With BEEF-vdW on rev-vdW-DF2 geometries, we obtain for an ordered monolayer of the amine C10H6F17N (R-NH2 → RNH2*, R = 1H,1H,2H,2H-perfluorodecyl) on bare Ir(111) (2.24 molecules per nm², 1 per cell) (remark: not checked against measurements) a work function Φ of the uncoated substrate of 5.72 eV. Calculations on cation–anion codoped Pca2₁ ZrO2 (Y on 3.12% of cation sites, Cl on 1.56% of anion sites) (stress-free, one quasi-random Zr31YO63Cl cell, uniform polarization reversal with oxygen crossing the cation planes, through Pbcm) with LDA (remark: not checked against measurements) yield a polarisation switching barrier of 125.6 meV per formula unit, an energy offset of the reversed-polarization state from the starting state, without dopant migration of 4.6 meV per formula unit and a spontaneous polarization P_s (half the switched charge along c) of 64.1 μC/cm2. Calculations on an F atom (in F3S; bonded to S; F-S 1.59 Å) of reacted SF4 (split into CH3F3S (with CH3 from the slab, with no bond to the surface) and F (on Si)) on (101)-oriented α-cristobalite SiO2 with surface concentrations of 2.4 × 10¹⁴ OSi(CH3)3/cm² and 2.4 × 10¹⁴ OH/cm² (coverage 0.61 per nm²) with r2SCAN ΔSCF on r2SCAN+rVV10 geometries (remark: not checked against measurements; one of several forms of this termination; other products may be lower) yield a F 1s binding energy shift with respect to the mean F bonded to S in the free SF4 molecule (4 atoms) of -1.54 eV, an initial-state F 1s core-level shift vs. F bonded to S in gas-phase SF4, averaged over 4 such atoms of -0.64 eV and a final-state (screening) contribution to the F 1s binding-energy shift relative to F bonded to S in gaseous SF4, averaged over 4 such atoms of -0.90 eV. Calculations on a short-circuited Ir(111)/Hf0.5Zr0.5O2(111)/Ir(111) capacitor with the film in the ferroelectric Pca2_1 phase (6 cation planes thick, ordered alloy, fcc Ir strained to fit the film, abrupt single-domain model, polarization counted from cubic fluorite, with 1/2 F added for each outermost cation at its top interface, polarized toward the top interface) with PBEsol on r2SCAN+rVV10 geometries (remark: the same calculation in HSE06 missed its lab check) yield an electron barrier Φ_e at the interface with negative bound polarization charge of 1.90 eV, a φ_Bn at the interface where P points from the film into the electrode of 2.14 eV, a p-type Schottky barrier with polarisation pointing away from the interface of 2.18 eV and a depth of the valence-band maximum below the electrode Fermi level (P toward the interface) of 1.93 eV. With r²SCAN, we obtain for polar Pca2₁ HfO2 containing La on 6.25% of cation sites together with compensating O-site vacancies on 1.56% of O sites ((001) film at 0% biaxial strain, one quasi-random Hf30La2O63 cell) (remark: not checked against measurements) an average clamped static dielectric constant of 22.7, an out-of-plane static relative permittivity of the film, strain-clamped of 23.8, a mean optical dielectric constant of 4.68, a static dielectric constant along the long a axis at fixed strain of 20.4, an ε_22^S (static) of 24.1 and a clamped static relative permittivity along the polar axis c of 23.8. Calculations on an Ir_Si center in beta-silicon nitride in P6_3/m, no. 176 (charge -2, spin 1/2, about C1 symmetry, nucleus: Si with 4 N at 1.64 to 1.76 Å, 3.14 Å from the atom with the most spin) with DD-PBE0 on HSE06 geometries (remark: the ground state is unsure) yield a Voronoi spin population of the atom of 0.007 electrons. With PBEsol on rescaled r2SCAN geometries, we obtain for N at a vacancy trap on the V sublattice of vanadium aluminum carbide in P6_3/mmc, no. 194 (N next to 3 Al and 2 V) (remark: not checked against measurements) a binding energy of interstitial nitrogen to the vacancy excluding ZPE (positive for attraction) of 0.14 eV and a N–vacancy binding energy (relative to interstitial N, positive for attraction, with r2SCAN ZPE correction) of 0.14 eV. Calculations on a bilayer of HfSSe (Se-Hf-S from the bottom) on HfSe2 in AbC AcB stacking (sites lettered from the bottom, anions in capitals, strained to a common lattice) with rev-vdW-DF2 (remark: not checked against measurements; sensitive to the choice of valence shells) yield an interlayer separation measured between the facing planes of atoms of 3.107 Å. Calculations on diffusion of the pair of substitutional S and a vacancy on Si sites along the coincidence interface of tetragonal WSi2(110) with Ta-terminated WC-type TaN(0001) (matched at 4:9 surface cells, rotated by 0.2°, TaN strained by 3.1% and 2.3%) with PBEsol (remark: the same calculation in r2SCAN missed its lab check; an idealized interface) yield a segregation energy referenced to the identical defect in bulk WSi2 (negative values favor segregation) of -1.89 eV. With r2SCAN+rVV10 with HSE06 band edges, we obtain for a Fe_Mo center in 2H-molybdenum diselenide (remark: less sure for a partly filled d or f shell; this method missed its lab check) a (+/0) donor level above the valence band of 0.30 eV, a (+/0) donor level below the conduction band of 1.09 eV, a (0/−) acceptor level above the valence band of 0.83 eV and a (0/−) acceptor level below the conduction band of 0.56 eV. With G0W0@ωB97X-D3(BJ)//ωB97X-D3(BJ), we obtain for gaseous HOF (name: hypofluorous acid) an ionisation energy of occupied level 1, counted from the highest, degenerate levels grouped of 12.9 eV, an ionisation energy of occupied level 2, counted from the highest, degenerate levels grouped of 14.9 eV, an ionisation energy of occupied level 3, counted from the highest, degenerate levels grouped of 17.4 eV, an ionisation energy of occupied level 4, counted from the highest, degenerate levels grouped of 18.0 eV and an ionisation energy of occupied level 5, counted from the highest, degenerate levels grouped of 20.0 eV. Calculations on an O atom (bonded to 4 In; 2.58 Å from the defect) at an O vacancy (charge +2; the missing O was bonded to 3 In; nearest metals In at 2.3 Å, In at 2.5 Å, In at 3.2 Å, In at 3.6 Å and In at 3.7 Å) in a-InZnO (In:Zn = 5:1) with LAK on r2SCAN geometries (remark: such values missed their lab check; a learned potential made the glass; includes a lasting rearrangement of the glass) yield a C_Q(¹⁷O) of 2.49 MHz. Calculations on (Y, Ti)-codoped HfO2 in the antipolar Pbca structure (12.5% and 6.25% cation substitution, respectively, with compensating vacancies at 3.12% of O sites) (stress-free, one quasi-random Hf26Y4Ti2O62 cell) with r2SCAN+rVV10 yield an effective number of nearest neighbors of O of 3.3 and an average first-shell bond length of O of 2.119 Å. With r2SCAN molecular dynamics, we obtain for the recoil ejection of Zn from the surface of hydroxylated wurtzite ZnO(0001), with 5.6 bridging OH per nm² (kick along the outward normal to the Zn atom, which has 4 Zn-O bonds to the surface and lies 2.37 Å below the highest atom, 1.08 nm² cell at 0 K) (remark: not checked against measurements; may be off, as the trajectory didn't conserve energy well; it passes close to another atom) a recoil threshold E_th, Zn removed as Zn(OH) of 12.0 eV. With LAK on r2SCAN geometries, we obtain for an O atom (bonded to 3 In and 1 Ga; 3.66 Å from the defect) at an O vacancy (charge +2; the missing O was bonded to 4 In; nearest metals In at 2.4 Å, In at 2.4 Å, In at 2.6 Å, In at 2.7 Å and Ga at 3.3 Å) in non-crystalline In–Ga–Zn oxide with [In]:[Ga]:[Zn] = 3:2:1 (remark: such values missed their lab check; a learned potential made the glass; includes a lasting rearrangement of the glass) a C_Q(¹⁷O) of -2.56 MHz. With r²SCAN, we obtain for an O atom (bonded to 2 In, 1 Ga and 1 Zn; 3.25 Å from the defect) at interstitial H (charge -1; as H on metal; nearest metals Zn at 1.6 Å, In at 1.9 Å, Ga at 3.4 Å, Zn at 3.5 Å and Zn at 3.5 Å) in non-crystalline In–Ga–Zn oxide with [In]:[Ga]:[Zn] = 2:1:2 (remark: not checked against measurements; a learned potential made the glass; usually not the lowest form at this charge; without the cell's charged background, about 0.2 eV higher per unit of positive charge; with the core hole its sign may differ) an initial-state O 1s binding energy relative to the average for oxygen in the defect-free film of -0.25 eV and an initial-state O 1s core-level shift (CLS) from the same atom's binding energy in the pristine structure of -0.02 eV. Calculations on the (C_Al + Mg_Al) complex in alpha-alumina (charge -1, spin 1/2, about C1 symmetry, nucleus: O with 1 C at 1.40 Å and 3 Al at 1.93 to 2.23 Å, 1.4 Å from the atom with the most spin) with DD-PBE0 on HSE06 geometries yield an a_iso(¹⁷O) of -36.5 MHz, an anisotropic ¹⁷O hyperfine coupling constant b (A∥ = a + 2b) of -12.2 MHz, an oxygen-17 quadrupole coupling constant (QCC) of -9.51 MHz and a Voronoi spin population of the atom of 0.060 electrons. Calculations on a Ta_Ga center in zinc-blende gallium arsenide in F-43m, no. 216 (charge +1, spin 1/2, about D2d symmetry, nucleus: Ga with 4 As at 2.44 to 2.48 Å, 4.05 Å from the atom with the most spin, mean of 8 alike) with r2SCAN on HSE06 geometries (remark: the isotropic part lacks core polarization; in a test radical the isotropic part was over 25% off the all-electron value) yield a Fermi contact term for ⁶⁹Ga of 113 MHz and a b(⁶⁹Ga) (axial hf term, A∥ = a + 2b) of 4.53 MHz. With HSE06, we obtain for the (Ca_Al + Mg_Al) complex in wurtzite aluminum nitride (charge 0, spin 1, about Cs symmetry, nucleus: Al with 4 N at 1.83 to 1.92 Å, 1.92 Å from the atom with the most spin, mean of 2 alike) (remark: the ground state is unsure) an aluminum-27 nuclear quadrupole coupling eQV_zz/h of 7.80 MHz, a quadrupole asymmetry parameter of 0.45, a Voronoi spin population of the atom of -0.005 electrons, a N_s↑ − N_s↓ in the atom's PAW sphere of -0.003 electrons, a PAW-sphere p spin population of the atom of -0.006 electrons and an integrated d spin density inside the atomic PAW sphere of 0.003 electrons. With HSE06, we obtain for a complex of one nitrogen vacancy and 2 fluorine atoms near the interface of Al2O3 on Al0.25Ga0.75N(0001) (1.5 Å into the Al0.25Ga0.75N from interface 1, the Ga face, (0001), of Al0.25Ga0.75N against Al2O3) (remark: one site in one model; includes a wider rearrangement of the stack; this method missed its lab check) a thermodynamic charge-state transition energy (+1/-1) from the valence band top of Al0.25Ga0.75N of 3.03 eV. With PBEsol ΔSCF on r2SCAN+rVV10 geometries, we obtain for a surface Si atom (bonded to 3 Si, and to Cu of the adsorbate; 0.1 Å below the adsorbate-free surface's top heavy atom) beside the adsorbed product of the step Si-H* + Cu(acac)2 → Si-Cu(acac)* + Hacac on Si(100)-(2×1) with two H atoms per dimer, one at each end (coverage 0.85 per nm²) (remark: its lab check passed, but had no case like this; the product may have lower forms) a Si 2p3/2 core ionization energy (relative to the vacuum level of the surface with no adsorbate, calibrated using one experimental peak) of 103.87 eV and an E_B(Si 2p3/2) − E_B(substrate Si 2p3/2) of -0.12 eV. With harmonic transition-state theory on rev-vdW-DF2, we obtain for the reaction Ru(cymene)(chd)* → Ru(cyclo[CH2CHCHCHCHCH])(cymene)* + H* on Ru(10-15) precovered with 5.9 CO per nm² (1.69 nm² cell, chd: 1,3-cyclohexadiene, cymene: p-cymene) (remark: this method missed its lab check on clean surfaces' barriers; the barrier may be too high, as the path starts above the reactants' lowest state; any barrier to entering the layer is left out; may be too fast, as any rise to the separated fragments isn't counted) a log10 γ (reaction probability per gas-phase collision with the surface, no blocking by the layer, 300 °C) of 0.0. Calculations on the reaction HCl(g) → HCl(surface, split or whole) on GaN(10-10) (one OH per top Ga, one H per top N) after HCl adsorption of 6.1 nm⁻² (0.99 nm² cell) with HSE06//r2SCAN+rVV10 (remark: not checked against measurements; a rebuilt layer, which a real surface needn't reach) yield an avg. reaction energy, zero to current coverage of -0.90 eV and a ΔE_r averaged over the coverage interval starting at 4.1 nm⁻² and ending at this coverage of -0.76 eV. Calculations on an O atom (bonded to 3 Ga; 3.02 Å from the defect) at interstitial H (charge -1; as a hydroxyl; nearest metals Ga at 2.4 Å, Ga at 2.5 Å, Ga at 2.6 Å, Ga at 3.1 Å and Ga at 3.2 Å) in amorphous Ga-Zn oxide (Ga:Zn = 5:1) with HSE06 on r2SCAN geometries (remark: such values missed their lab check; a learned potential made the glass; metals trap two of the electrons; includes a lasting rearrangement of the glass) yield a C_Q(¹⁷O) of 5.99 MHz. Calculations on a surface O atom (bonded to H and 2 Hf; donating an H bond to O; 0.2 Å above the adsorbate-free surface's top heavy atom) beside reacted EtOH (split into C2H5O (on Hf) and H (on O)) on pristine surface of amorphous HfO2 (coverage 0.84 per nm²) with HSE06 ΔSCF on r2SCAN+rVV10 geometries (remark: its lab check passed, but had no case like this; one small patch, and a learned potential made the glass; other products may be lower) yield an O 1s core ionization energy (relative to the vacuum level of the surface with no adsorbate, calibrated using one experimental peak) of 536.98 eV and an E_B(O 1s) − E_B(substrate O 1s) of 1.36 eV. With HSE06, we obtain for the (O_C + S_C) complex in carbon in Fd-3m, no. 227 (charge +1, spin 1/2, about Cs symmetry, nucleus: S with 3 C at 1.68 to 1.72 Å, part of the defect, 2.71 Å from the atom with the most spin) a ³³S quadrupolar coupling constant C_Q of 43.2 MHz, a quadrupole asymmetry parameter of 0.07, a Voronoi spin population of the atom of 0.020 electrons, a N_s↑ − N_s↓ in the atom's PAW sphere of 0.005 electrons, a PAW-sphere p spin population of the atom of 0.007 electrons and an integrated d spin density inside the atomic PAW sphere of 0.004 electrons. With r2SCAN+rVV10//rev-vdW-DF2, we obtain for the reaction MoO2I2* → MoOI2* + O* on Mo(110) precovered with 5.3 I per nm² (1.12 nm² cell) (remark: the same calculation in rev-vdW-DF2 missed its lab check on clean surfaces' barriers; the barrier may be too high, as the path starts above the reactants' lowest state; the layer rearranges into a higher form than its reference, and a lower one may exist) an apparent activation barrier, referenced to the gas-phase reactant of -2.62 eV and a TS energy shift, covered minus clean surface, gas-referenced of 3.93 eV. With r2SCAN+rVV10, we obtain for HNMe2 adsorbed on bare tetragonal W2N(001), of the β-Mo2N type (coverage 0.68 per nm², intact) (remark: the surface is metastable, as it has a lower form) a closest bonding distance of adsorbate N to surface W of 2.27 Å, a largest adsorption-induced change in C-N bond length of 0.027 Å and a largest adsorption-induced change in C-H bond length of -0.010 Å. Calculations on Rh on Zr's site in Pb2ZrTiO6 in R3m with r²SCAN yield a distance between Rh and its nearest neighbor O in the -1 charge state of 2.02 Å, an off-center displacement of Rh (charge state -1) of 0.21 Å, a distance between Rh and its nearest neighbor O in the -5 charge state of 2.00 Å and an off-center displacement of Rh (charge state -5) of 1.27 Å. With LAK on r2SCAN geometries, we obtain for an O atom (bonded to 2 In and 1 Ga; 3.15 Å from the defect) at an O vacancy (charge +2; the missing O was bonded to 3 Ga; nearest metals Ga at 1.6 Å, Ga at 2.1 Å, Ga at 2.7 Å, Ga at 2.7 Å and In at 3.2 Å) in amorphous InGaZnO4 cooled from the melt at 3 K/ps (remark: such values missed their lab check; a learned potential made the glass; includes a lasting rearrangement of the glass) a C_Q(¹⁷O) of -5.00 MHz. With HSE06 on r2SCAN geometries, we obtain for an O atom (bonded to 3 In at 2.04 to 2.14 Å) in a-InGaO (In:Ga = 1:1) (defect-free, quenched sample 5) (remark: such values missed their lab check; a learned potential made the glass) a C_Q(¹⁷O) of 6.77 MHz. With PBEsol on HSE06 geometries, we obtain for the (In_Sn + In_Sn) complex in rutile tin dioxide in P4_2/mnm, no. 136 (charge 0, spin 1, about Cs symmetry, nucleus: In with 6 O at 2.07 to 2.23 Å, part of the defect, 2.23 Å from the atom with the most spin) (remark: not a gapped ground state in this method; the isotropic part lacks core polarization) an indium-115 isotropic HFC constant of -41.1 MHz and an axial component of the ¹¹⁵In hyperfine tensor, (A∥ − a_iso)/2 of -0.61 MHz.